r²SCAN+U predicts that Ca2ScWO6 (space group No. 14) has a mean electron effective mass of 1.10 m_e.

r²SCAN+U predicts that CrTi2O5 (space group No. 2) has a mean electron effective mass of 4.10 m_e.

r²SCAN+rVV10 gives C13H18ClNO (space group No. 2) a mean electron effective mass of 5.20 m_e.

r²SCAN+rVV10 gives Cs2NdTbS4 (space group No. 164) a mean electron effective mass of 0.55 m_e.

r²SCAN+rVV10 gives C14H10N2O4PtS4 (space group No. 2) a mean electron effective mass of 1.40 m_e.

r²SCAN+rVV10 gives Ba3PN (space group No. 194) a mean electron effective mass of 0.42 m_e.

r²SCAN+rVV10 gives Rb8O3Cl2 (space group No. 12) a mean electron effective mass of 0.46 m_e.

r²SCAN+rVV10 predicts that Rb2CdCl3F (space group No. 71) has a mean electron effective mass of 0.48 m_e.

r2SCAN predicts that Rb2Pd3S4 (space group Fddd) has a mean electron effective mass of 1.20 m_e.

r2SCAN gives RbLa(NH2)4 (space group C2/c) a mean electron effective mass of 0.51 m_e.

r²SCAN+rVV10 predicts that RbK2Mg2Cl7 (space group No. 139) has a mean electron effective mass of 0.45 m_e.

r²SCAN+U+rVV10 gives Ti3SIBr6 (space group No. 156) a mean electron effective mass of 2.80 m_e.